DFT-r2SCAN predicts that Mo$_2$NbS$_2$Se$_4$ (Cm, monoclinic) (remark: doubtful: it includes the strain energy of another functional's geometry) has a formation energy of -0.90 eV/atom.

DFT-PBEsol gives the AsIn$_2$Sb (110) surface (Pmc2$_1$, orthorhombic) (11.6 Å thin film) an electron affinity of 4.13 eV.

DFT-PBEsol gives Pb substituting for Ti in MgTi2O4 (I41/amd) (1 in 8) a density of states within about 0.4 eV of the Fermi level of 0.489 states/eV per atom, a spin polarisation near the Fermi level of 2.57 %, a net spin moment of the cell of 0.664 μB and a largest spin moment on one atom of 0.126 μB.

DFT-r2SCAN gives the IrNb$_2$Pd (110) surface (P4/mmm, tetragonal) (4.0 Å thin film) (remark: doubtful) a density of states within about 0.2 eV of the Fermi level of 1.164 states/eV per atom.

r2SCAN+rVV10 predicts that AgMg$_7$Pd$_2$ (P3m1, trigonal) has a density of states within about 0.2 eV of the Fermi level of 0.388 states/eV per atom.

DFT-r2SCAN predicts that Au$_4$Ca$_3$Sr (P4/mmm, tetragonal) has a density of states within about 0.4 eV of the Fermi level of 0.604 states/eV per atom.

DFT-PBEsol gives the Co$_3$Nb$_2$Sn (10$\bar{1}$0) surface (P6$_3$/mmc, hexagonal) (4.3 Å thin film) a magnetic moment of 0.20 μB/atom.

vdW-DF-cx gives substitutional vanadium on the titanium site (5-fold site) in P$_3$Ti$_5$ (P6$_3$/mcm, hexagonal) (1 in every 20 substituted) (remark: doubtful: it includes the strain energy of another functional's geometry) a substitution energy of 0.84 eV.

As measured, bulk HfZr2 (phase not stated) has a band gap of 0 eV (a metal, no gap). DFT-HSE06 gives the HfZr$_2$ (10$\bar{1}$0) surface (P6/mmm, hexagonal) (4.3 Å thin film) a computed band gap of 0.00 eV.

DFT-r2SCAN predicts that SScSe (C2/m, monoclinic) has a volume of 22.7 Å³/atom.

HSE12s gives the point defect v$_{\mathrm{Fe}}^{×}$ in Fe$_4$MnO$_8$Zn (F$\bar{4}$3m, cubic) (periodic cell with 28 atoms) a net spin moment of the cell of 18 μB and a largest spin moment on one atom of 3.991 μB.

DFT-r2SCAN predicts that In$_3$RhSn$_2$Sr$_3$ (P$\bar{6}$2m, hexagonal) has a formation energy of -0.61 eV/atom.

r2SCAN+rVV10 predicts that a neutral Ta vacancy in TaWCr4 (F-43m) (24-atom cell) has a density of states within about 0.4 eV of the Fermi level of 0.846 states/eV per atom.

r2SCAN+SOC predicts that Al$_2$LaY$_4$ (R$\bar{3}$m, rhombohedral) has a formation energy of -0.25 eV/atom.

DFT (LDA) predicts that the point defect v$_{\mathrm{Al}}^{×}$ (site 3 of 5) in Al$_5$GaN$_6$ (Amm2, orthorhombic) (periodic cell with 48 atoms) (remark: doubtful: the moment doesn't fit the electron count, so bands are partly filled on this k-mesh) has a net spin moment of the cell of 2.383 μB and a largest spin moment on one atom of 0.393 μB.

MACE-MPA-0 (machine-learned potential) gives the point defect v$_{\mathrm{Pt}}^{×}$ in CaO$_4$Pt$_2$ (P4$_2$/mmc, tetragonal) (28-site supercell, all Δμ = 0 relative to the elemental phases) a formation energy of 2.94 eV.

r2SCAN+SOC gives the point defect Sc$_{\mathrm{Mo}}$ in alpha-B$_2$Mo (P6/mmm, hexagonal) (1 in every 8 substituted) a substitution energy of -3.14 eV.

TM predicts that the point defect Ga$_{\mathrm{Si}}$ in Ca$_3$Pt$_4$Si$_2$ (C2/m, monoclinic) (1 in every 6 substituted) has a density of states within about 0.4 eV of the Fermi level of 0.479 states/eV per atom.

DFT-PBEsol gives the (100) surface of Ba2MgB2S6 (C2/m) (14.9 Å film) an ionization potential of 4.24 eV.

BLYP gives Li substituting for Au in Nb3Au2 (I4/mmm) (1 in 10) a density of states within about 0.4 eV of the Fermi level of 0.668 states/eV per atom.

DFT-HSE06 gives a neutral Fr vacancy in FrCuCl3 (C2/c) (30-atom cell) a computed widest gap near the Fermi level of 2.706 eV, a computed gap between filled and empty levels of 0.327 eV, a net spin moment of the cell of 7 μB and a largest spin moment on one atom of 0.729 μB.

DFT-PBEsol predicts that the point defect Ga$_{\mathrm{Cu}}^{×}$ in Cu$_2$Ga$_2$SeTe$_3$ (C2, monoclinic) (32-site supercell, all Δμ = 0 relative to the elemental phases) (remark: doubtful) has a formation energy of 1.30 eV.

LAK gives Ni6AuAg3InSn (P3m1) a density of states within about 0.4 eV of the Fermi level of 0.915 states/eV per atom.

vdW-DF2 predicts that the point defect In$_{\mathrm{Au}}$ in AuCaZn$_3$ (C2/c, monoclinic) (1 in every 6 substituted) has a density of states within about 0.4 eV of the Fermi level of 0.459 states/eV per atom.

MACE-MPA-0 (machine-learned potential) predicts that Co$_2$CuNi (I$\bar{4}$m2, tetragonal) has a formation energy of 0.08 eV/atom.

r2SCAN+SOC gives the As$_2$HfTi$_2$Zr (100) surface (I4mm, tetragonal) (3.7 Å thin film) a density of states within about 0.2 eV of the Fermi level of 1.295 states/eV per atom.

WC predicts that the Sn$_5$Te$_6$ (110) surface (C2/m, monoclinic) (6.2 Å thin film) has a work function of 4.49 eV.

DFT (LDA) predicts that the Ca$_2$IN$_2$ (010) surface (C2/c, monoclinic) (4.1 Å thin film) (remark: doubtful: it includes the strain energy of another functional's geometry) has a surface energy of 0.77 J/m2.

r2SCAN+rVV10 gives a sheet of SnGeO3 (R-3) (1 layer) an electron affinity of 1.75 eV.

r2SCAN+SOC gives the MoTa$_3$ (100) surface (P2$_1$/m, monoclinic) (10.6 Å thin film) a work function of 3.92 eV.

OFR2 predicts that CoNb$_2$Rh (P4/mmm, tetragonal) (remark: doubtful) has a mean Fermi velocity of 3.829 10⁵ m/s.

DFT-PBEsol predicts that the rock-salt SbU (001) surface (9.1 Å thin film) has a magnetic moment of 1.34 μB/atom.